First-principles data

With r2SCAN+rVV10, we obtain for In2Se3 (No. 164) an ab-plane hole mass of 1.3 mₑ and a c-axis hole effective mass of 0.37 mₑ. With r2SCAN+rVV10, we obtain for Cs2Bi2PuS6 (C2/m) a m_e* at 11° from the ab-plane normal of 23 mₑ and an electron effective mass along [010] of 44 mₑ. With r2SCAN+SOC, we obtain for ScLuS2Cl2 (No. 25) a valence-band spin splitting of 0.00 meV, a valence-band spin-splitting constant of 0.06 eV Å and an energy separation of the spin-split conduction bands of 9 meV. With r2SCAN+rVV10, we obtain for C10H16N6O4S (No. 2) a number of electrons in occupied 2p states per C atom of 2.6, an occupied C 2p band center relative to the valence band maximum of -4.82 eV, a number of electrons in occupied 1s states per H atom of 0.5, an occupied H 1s band center relative to the valence band maximum of -6.35 eV, a number of electrons in occupied 2p states per O atom of 4.9 and an occupied O 2p band center relative to the valence band maximum of -3.55 eV. Calculations on AlDy3C (No. 221) with DFT-r2SCAN yield a CIELAB lightness of 74, an a* of 3, a colour coordinate b* of -7 and a CIELAB chroma C* of 7. Calculations on MgCs3Br5 (No. 140) with r2SCAN+SOC yield a bandgap (r2SCAN, SOC included) of 4.55 eV. Calculations on RbS2AtO8 (No. 12) with DFT-r2SCAN yield a density of states effective mass for electrons of 12 mₑ, an effective density of states in the conduction band at 300 K of 9.9e+20 cm⁻³, a gap to the next-higher conduction band of 0.44 eV, a hole effective mass m_h* of 8.1 mₑ, a hole DOS mass m_dh of 12 mₑ and an effective DOS N_v (T = 300 K) of 9.8e+20 cm⁻³. With DFT-r2SCAN, we obtain for IrCoCr2 (No. 139) an unscreened free-electron (Drude) plasma energy of 3.88 eV, a lowest plasmon frequency of 11.70 eV, a solar absorptance α_s (opaque) of 36 %, a T_lum (film thickness 10 nm) of 13 % and an interband ε_2 averaged over 800–2500 nm of 55. Calculations on SnInCa2 (No. 123) with DFT-r2SCAN yield a number of electrons in occupied 5p states per Sn atom of 3.6 and a centroid of the occupied Sn 5p PDOS (E_F = 0) of -1.82 eV. Calculations on WTaTeSe3 (No. 6) with r2SCAN+rVV10 yield a bulk-to-shear modulus ratio of 1.44, a longitudinal wave speed c_L of 3.15 km/s, a transverse sound velocity of 1.89 km/s, a mean sound velocity v_m of 2.09 km/s, a T_Debye of 220 K and a minimum lattice thermal conductivity κ_min of 0.48 W/mK. Calculations on AgPd3Y2Ge4 (No. 115) with DFT-r2SCAN yield a hyperbolic bandwidth of 0.00 eV and an interband ε_2 averaged over 800–2500 nm of 27. With r2SCAN+U, we obtain for GaCu2LaCa2O7 (No. 1) a mean atoms-in-molecules (AIM) charge on Ca of 1.60 e, a mean atoms-in-molecules (AIM) charge on La of 2.12 e, a mean atoms-in-molecules (AIM) charge on Cu of 1.09 e, a mean atoms-in-molecules (AIM) charge on Ga of 1.86 e and a mean atoms-in-molecules (AIM) charge on O of -1.34 e. With DFT-r2SCAN, we obtain for Au2Co4Si7 (No. 12) a mean atoms-in-molecules (AIM) charge on Co of -0.82 e, a mean atoms-in-molecules (AIM) charge on Au of -0.49 e and a mean atoms-in-molecules (AIM) charge on Si of 0.61 e. With r2SCAN+U, we obtain for TaSn2MnO8 (No. 65) a net magnetic moment μ of 0.00 μ_B/atom. Calculations on ScMnZn4 (F-43m) with DFT-r2SCAN yield a number of electrons in occupied 3d states per Sc atom of 2.2, a centroid of the occupied Sc 3d PDOS (E_F = 0) of -2.00 eV, a number of electrons in occupied 3d states per Mn atom of 5.7, a centroid of the occupied Mn 3d PDOS (E_F = 0) of -3.16 eV, a number of electrons in occupied 3d states per Zn atom of 10 and a centroid of the occupied Zn 3d PDOS (E_F = 0) of -7.81 eV. Calculations on CaLiCs2Cl5 (No. 36) with r2SCAN+rVV10 yield a main component V_zz of the EFG tensor at Li of 0.121 ×10²¹ V/m², an EFG asymmetry (Li) of 0.54, a Li quadrupolar coupling constant C_Q (absolute value) of 0.117 MHz, a highest ν_NQR(Li) of 0.061 MHz, a main component V_zz of the EFG tensor at Ca of 1.93 ×10²¹ V/m² and an EFG asymmetry (Ca) of 0.84. With r2SCAN+rVV10 shifted to the HSE06 gap, we obtain for ZnAgCaCl5 (No. 15) an index of refraction at 589 nm for light polarized 4° from the c-axis of 1.74, a refractive index nearly perpendicular to (100) at a wavelength of 589 nm of 1.77 and an index of refraction for b-polarized light (589 nm) of 1.79. Calculations on In4La2CaBa (No. 166) with DFT-r2SCAN yield a computed energy band gap of 0.00 eV. Calculations on La3Rh7P2 (Cmmm) with DFT-r2SCAN (remark: metallic, and in good metals electrons carry most of the heat) yield a bulk-to-shear modulus ratio of 2.84, a longitudinal wave speed c_L of 4.83 km/s, a transverse sound velocity of 2.37 km/s, a mean sound velocity v_m of 2.66 km/s, a T_Debye of 302 K and a minimum lattice thermal conductivity κ_min of 0.77 W/mK. With DFT-r2SCAN, we obtain for UNiSrSe3 (No. 63) a net magnetic moment μ of 0.33 μ_B/atom. Calculations on Cu2Pt8Ti (No. 12) with DFT-r2SCAN yield a volume per atom of 14.6 Å³/atom. Calculations on Al2Cu4Sr (No. 140) with DFT-r2SCAN yield an unscreened free-electron (Drude) plasma energy of 5.14 eV, an unscreened plasma energy (minimum over polarisation directions) of 4.63 eV, a lowest plasmon frequency of 2.03 eV, an optical transparency window width ΔE above the plasmon of 0.00 eV, a localized surface plasmon resonance quality factor −ε_1/ε_2 at 633 nm of 0.61 and a solar absorptance α_s (opaque) of 34 %. With r2SCAN+rVV10, we obtain for In2AuTe (No. 166) a mean atoms-in-molecules (AIM) charge on Au of -0.81 e, a mean atoms-in-molecules (AIM) charge on In of 0.73 e and a mean atoms-in-molecules (AIM) charge on Te of -0.65 e. Calculations on YTaO8Te2 (No. 64) with DFT-HSE06 yield a computed direct gap E_g^dir of 4.33 eV, a computed electronic band gap E_g with SOC included of 4.21 eV and a computed spin-orbit-corrected direct band-gap energy of 4.29 eV. Calculations on BPSe4 (No. 82) with DFT-r2SCAN yield a mean atoms-in-molecules (AIM) charge on B of 0.80 e, a mean atoms-in-molecules (AIM) charge on P of 0.45 e and a mean atoms-in-molecules (AIM) charge on Se of -0.31 e. With DFT-r2SCAN, we obtain for NiNbTi (No. 46) a density of states at the Fermi level of 0.99 per eV per atom. With GW (G₀W₀@r2SCAN), we obtain for AlGaAg2Te4 (No. 82) a computed energy band gap of 1.77 eV. Calculations on ZnNi6Fe5 (No. 71) with DFT-r2SCAN yield a number of electrons in occupied 3d states per Fe atom of 6.7, a centroid of the occupied Fe 3d PDOS (E_F = 0) of -3.18 eV, a number of electrons in occupied 3d states per Ni atom of 8.8, a centroid of the occupied Ni 3d PDOS (E_F = 0) of -2.36 eV, a number of electrons in occupied 3d states per Zn atom of 9.9 and a centroid of the occupied Zn 3d PDOS (E_F = 0) of -7.59 eV. Calculations on WTlCsS4 (No. 11) with DFT-HSE06 yield a computed direct gap E_g^dir of 2.87 eV, a computed electronic band gap E_g with SOC included of 2.71 eV and a computed spin-orbit-corrected direct band-gap energy of 2.82 eV. Calculations on Tl2Co(SeO4)2·6H2O (P21/c) with r2SCAN+U yield a number of electrons in occupied 6s states per Tl atom of 2.0, an occupied Tl 6s band center relative to the valence band maximum of -2.84 eV, a number of electrons in occupied 6p states per Tl atom of 0.4, an occupied Tl 6p band center relative to the valence band maximum of -2.96 eV, a number of electrons in occupied 3d states per Co atom of 7.2 and an occupied Co 3d band center relative to the valence band maximum of -1.93 eV. With r2SCAN shifted to the HSE06 gap, we obtain for CdOHF (No. 19) a refractive index in the long-wavelength limit of 1.66, a high-frequency dielectric constant of 2.75, a refractive index at a wavelength of 589 nm of 1.68, a zero-frequency electronic birefringence Δn(0) of 0.021, a double refraction for 589 nm light of 0.025 and a V_d of 45. With DFT-r2SCAN, we obtain for NiCa2Si3 (No. 69) a density of states at the Fermi level of 0.37 per eV per atom.